Formula  System  Functional  Remark  Result
Ta(CH3)3(NH2)Cl2* → Ta(CH3)3(NH)Cl2* + H* on the N-terminated ε-TaN(10-11) surface  -  optB88-vdW//rev-vdW-DF2  the same calculation in rev-vdW-DF2 missed its lab check; a bond is so stretched that an adsorbate may be little more than its pieces; a pose with a barely broken bond is lower  energy barrier for the surface reaction from the adsorbed initial state 2.11 eV
reaction H2* → 2 H* on Si-terminated IrSi(011) (axes b < a < c) precovered with 8.9 Cl per nm²  supercell area of 1.57 nm²  rev-vdW-DF2  this method missed its lab check on clean surfaces' barriers  energy barrier for the surface reaction from the adsorbed initial state 0.06 eV; transition-state energy relative to the separately adsorbed products 1.08 eV; TS energy vs. gas-phase reactant -0.06 eV
Rh(CH2CHCHCH2)(ads) → Rh(CH2CHCHCH)(ads) + H(ads) on the Rh(100) surface  -  RPBE//rev-vdW-DF2  -  energy barrier for the surface reaction from the adsorbed initial state 0.60 eV
the reaction IrCl3* → IrCl2* + Cl* on Ir(111) precovered with 7.8 Si per nm²  1.03 nm² cell  rev-vdW-DF2  this method missed its lab check on clean surfaces' barriers; the surface itself rearranges; a pose with a barely broken bond is lower; an adsorbed state may be short-lived; it may split as it lands  energy barrier for the surface reaction from the adsorbed initial state 0.15 eV
Zn(Me-amd)(ads) → Zn(ads) + Me-amd(ads) on Co(0001)  Me-amd: N,N'-dimethylacetamidinate  RPBE//rev-vdW-DF2  the saddle has no imaginary mode on a rigid slab  energy barrier for the surface reaction from the adsorbed initial state 0.70 eV
reaction AlH3(N(CH3)3)* → AlH3* + N(CH3)3* on Al-terminated Al3Ti(110) precovered with 15.0 F per nm²  supercell area of 1.4 nm²  RPBE//rev-vdW-DF2  the surface itself rearranges; the layer rearranges into a lower form than its reference; an adsorbed state may be short-lived; it may split as it lands; counts from the reactant's rearranged layer; may include a further rebuilding of the surface  energy barrier for the surface reaction from the adsorbed initial state 1.58 eV
MoO2Br2_ads → MoOBr2_ads + O_ads on silicon-terminated Mo5Si3(110)  -  r2SCAN+rVV10//rev-vdW-DF2  the same calculation in rev-vdW-DF2 missed its lab check; it probably has a faster way to split  energy barrier for the surface reaction from the adsorbed initial state 0.45 eV; TS energy vs. gas-phase reactant -2.88 eV
chd* → cyclo[CH2CHCHCHCHCH]* + H* on Ru(0001) with 2.9 CH2CHCH2 nm⁻² preadsorbed  1.02 nm² cell, chd: 1,3-cyclohexadiene  RPBE//rev-vdW-DF2  the reactant is unbound in this method, so this means little  energy barrier for the surface reaction from the adsorbed initial state 0.30 eV
AlI3* decomposition to AlI2* + I* over Al/Rh-terminated RhAl(110) with 15.8 atoms/nm² of predeposited rhodium  supercell area of 1.01 nm²  optB88-vdW//rev-vdW-DF2  the same calculation in rev-vdW-DF2 missed its lab check on clean surfaces' barriers; the surface itself rearranges; a bond is so stretched that an adsorbate may be little more than its pieces; an adsorbed state may be short-lived; it may split as it lands; a ligand has nearly left the adsorbed molecule  energy barrier for the surface reaction from the adsorbed initial state 0.25 eV
reaction NiCp2* → Ni(Cp)* + (Cp)* on Ni/Si-terminated NiSi(111) precovered with 7.8 Ni per nm²  supercell area of 1.54 nm²  optB88-vdW//rev-vdW-DF2  the same calculation in rev-vdW-DF2 missed its lab check on clean surfaces' barriers; an adsorbate's ring lies on the surface, and has nearly left its metal  energy barrier for the surface reaction from the adsorbed initial state 0.02 eV
elementary step CH2CCHCCH* → CH2CCHCC* + H* on the Al/Cu-terminated η2-CuAl(001) surface, with cell axes ordered b < c < a  -  optB88-vdW//rev-vdW-DF2  the same calculation in rev-vdW-DF2 missed its lab check  energy barrier for the surface reaction from the adsorbed initial state 1.06 eV; TS energy vs. gas-phase reactant -2.19 eV
decomposition of adsorbed Al(C2H5)F to adsorbed AlF and adsorbed C2H5 on Al/Ru-terminated RuAl(110)  -  rev-vdW-DF2  this method missed its lab check  energy barrier for the surface reaction from the adsorbed initial state 0.11 eV
HCOOH* dissociation into HCO* and OH* on Mo(321) with 3.0 preadsorbed (CH3)3CN per nm²  supercell area of 1.67 nm²  r2SCAN+rVV10//rev-vdW-DF2  the same calculation in rev-vdW-DF2 missed its lab check on clean surfaces' barriers; the layer rearranges into a lower form than its reference; the layer has a lower arrangement that the search missed; counts from the reactant's rearranged layer; the top may be too high, as its layer is in a higher form than the reactant's; the search may have missed a lower arrangement of the layer  energy barrier for the surface reaction from the adsorbed initial state 0.41 eV
bond-breaking step that turns adsorbed Hf(NH)I3 into adsorbed Hf(NH)I2 plus iodine adatom on Hf/N-terminated HfN(100)  -  RPBE//rev-vdW-DF2  -  energy barrier for the surface reaction from the adsorbed initial state 0.57 eV
HfF2* dissociation to HfF* + F* over Si-terminated HfSi(210) (lattice constants b < c < a)  -  RPBE//rev-vdW-DF2  the barrier may be too low, as DFT didn't follow the whole path  energy barrier for the surface reaction from the adsorbed initial state 1.42 eV
reaction Cu(hfac)(vtms)* → Cu(hfac)* + vtms* on Cu(111)  hfac: hexafluoroacetylacetonate, vtms: vinyltrimethylsilane, SiC5H12  RPBE//rev-vdW-DF2  only an estimate, as no saddle converged; the reactant is unbound in this method, so this means little  energy barrier for the surface reaction from the adsorbed initial state 1.38 eV
Si3H8* → SiH3SiH2SiH2* + H* step on Si-terminated t-MoSi2(112) at a CO precoverage of 9.7 nm⁻²  supercell area of 1.24 nm²  RPBE//rev-vdW-DF2  the surface itself rearranges; the layer rearranges into a lower form than its reference; the layer has a lower arrangement that the search missed; counts from the reactant's rearranged layer; the top may be too high, as its layer is in a higher form than the reactant's; may include a further rebuilding of the surface; the reactant is unbound in this method, so this means little; the top lies below the separated reactants or products  energy barrier for the surface reaction from the adsorbed initial state 1.37 eV
decomposition of surface-bound CH3CH to surface-bound CH3 and CH on aluminum-terminated Ni2Al3(10-11)  -  r2SCAN+rVV10//rev-vdW-DF2  the same calculation in rev-vdW-DF2 missed its lab check  energy barrier for the surface reaction from the adsorbed initial state 1.45 eV
reaction Co(CO)3(NO)* → Co(CO)3* + NO* on the Co/Si termination of CoSi(100) precovered by I at 4.3 per nm²  supercell area of 1.17 nm²  optB88-vdW//rev-vdW-DF2  the same calculation in rev-vdW-DF2 missed its lab check on clean surfaces' barriers; the surface itself rearranges; an adsorbed state may be short-lived  energy barrier for the surface reaction from the adsorbed initial state 0.57 eV
reaction Sc(Me-amd)Cp2* → Sc(Me-amd)(Cp)* + (Cp)* on Sc/Si-terminated ScSi(010) (axes c < a < b)  Me-amd: N,N'-dimethylacetamidinate  r2SCAN+rVV10//rev-vdW-DF2  the same calculation in rev-vdW-DF2 missed its lab check; an adsorbate's ring lies on the surface, and has nearly left its metal  energy barrier for the surface reaction from the adsorbed initial state 0.09 eV
cyclo[CH(SiCl3)CHCHCHCH]* + * → cyclo[CH(SiCl2)CHCHCHCH]* + Cl* on Ti5Si3(0001) (Si/Ti-terminated)  -  optB88-vdW//rev-vdW-DF2  the same calculation in rev-vdW-DF2 missed its lab check; the program warned about an electronic state  energy barrier for the surface reaction from the adsorbed initial state 0.41 eV; TS energy vs. gas-phase reactant -1.77 eV
the reaction Al(CH3CH(CH2)CH3)(iPr-amd)* → Al(CH3CH(CH2)CH3)* + iPr-amd* on Al/Cu-terminated θ-CuAl2(101)  iPr-amd: N,N'-diisopropylacetamidinate  optB88-vdW//rev-vdW-DF2  the same calculation in rev-vdW-DF2 missed its lab check; the barrier may be too low, as DFT didn't follow the whole path  energy barrier for the surface reaction from the adsorbed initial state 1.13 eV
dissociation of adsorbed SiH3Cl into adsorbed SiH3 and Cl on Br-covered, Si-terminated tetragonal WSi2(112) (6.4 Br nm⁻²)  supercell area of 1.24 nm²  r2SCAN+rVV10//rev-vdW-DF2  the same calculation in rev-vdW-DF2 missed its lab check on clean surfaces' barriers; the surface itself rearranges; the layer has a lower arrangement that the search missed; the layer rearranges into a higher form than its reference, and a lower one may exist  energy barrier for the surface reaction from the adsorbed initial state 1.82 eV
the reaction CF* → C* + F* on Pt(111)  -  optB88-vdW//rev-vdW-DF2  the same calculation in rev-vdW-DF2 missed its lab check  energy barrier for the surface reaction from the adsorbed initial state 1.80 eV